Calculated properties

Crystal & Space group & Case & Functional & Result \\
\hline
LiSr6Cu2O9 & Immm & - & r²SCAN+U & volume 14.4 Å³ per atom \\
Pb$_5$HfO$_8$ & P2$_1$2$_1$2, #18 & - & r²SCAN+rVV10 & formation energy -1.76 eV per atom \\
PtInSi$_2$ & P4/nmm, #129 & - & DFT-r2SCAN & density 8.70 g/cm³; energy above competing phases 203 meV/atom; cohesive energy 4.55 eV/atom; states at Fermi level 0.21 per eV per atom \\
ZnMn3Te4 & P4/nmm & - & r²SCAN+rVV10 & net magnetic moment 0.00 μB per atom \\
MgScHfTiO6 & R3 & - & DFT-r2SCAN & bulk modulus 177 GPa \\
Ca3C3Se & P-6m2 & - & DFT-r2SCAN & formation energy -0.77 eV per atom \\
W$_3$Mo$_4$Co & Im$\bar{3}$m, #229 & - & DFT-r2SCAN & volume 15.3 Å³ per atom \\
SrCaFeNbO6 & C2/c & - & DFT-r2SCAN & largest altermagnetic splitting 0.50 eV; mean altermagnetic splitting 0.106 eV; lead of the best altermagnetic order over the best other 20.8 meV per magnetic atom \\
platinum(II) fluoride & P2$_1$/c, #14 & - & DFT-r2SCAN & shear modulus 16 GPa; Young's modulus 43 GPa \\
In$_3$Ti$_2$N$_5$ & Cmc2$_1$, #36 & - & DFT-r2SCAN & formation energy -0.61 eV per atom \\
Bi$_2$Mg$_8$Te$_5$ & C2, #5 & carriers: holes & a thermal average over PBEsol's bands (fitted to HSE06's, with spin-orbit coupling) & holes' conductivity mass on HSE06's bands 1.526 mₑ \\
MgScGaO$_4$ & P4$_1$22, #91 & - & r²SCAN+U & density 4.33 g/cm³ \\
zinc germanium dinitride & P$\bar{4}$m2, #115 & - & DFT-r2SCAN & density 6.11 g/cm³; cohesive energy 4.02 eV/atom \\
HfMo$_2$Mn & P1, #1 & - & DFT-r2SCAN & volume 17.1 Å³ per atom \\
BiCo$_2$GaO$_5$ & P2$_1$/c, #14 & - & r²SCAN+U+rVV10 & largest atomic moment 2.51 μB; magnetisation 0.00 T; lead of parallel spins over the best other order -13 meV per magnetic atom \\
FeInHf$_2$O$_6$ & Ibca, #73 & - & r²SCAN+U & volume 13.1 Å³ per atom \\
Ti$_2$P$_3$NO$_{13}$ & Cc, #9 & - & r²SCAN+U & volume 12.4 Å³ per atom \\
CaIn2 & Imma & - & DFT-r2SCAN & net magnetic moment 0.00 μB per atom \\
RbAuIn$_2$ & Cmcm, #63 & - & r²SCAN+rVV10 & bulk modulus 23 GPa \\
CaTi3O6 & Ia-3 & - & DFT-r2SCAN & shear modulus 63 GPa; Young's modulus 167 GPa \\
CeMnCl$_6$ & P2/c, #13 & - & DFT-HSE06 & computed least direct gap 2.07 eV; density 3.05 g/cm³; energy above competing phases 114 meV/atom \\
BiCd2AuS4 & Cmmm & - & DFT-r2SCAN & density 7.43 g/cm³; energy above competing phases 158 meV/atom; cohesive energy 2.86 eV/atom; states at Fermi level 0.08 per eV per atom \\
AgFe$_4$F$_{14}$ & Pnnm, #58 & - & r²SCAN+U & largest atomic moment 4.09 μB; magnetisation 0.00 T; lead of parallel spins over the best other order -104 meV per magnetic atom \\
Sc$_2$Fe$_3$Co & P6$_3$/mmc, #194 & - & DFT-r2SCAN & net magnetic moment 1.15 μB per atom \\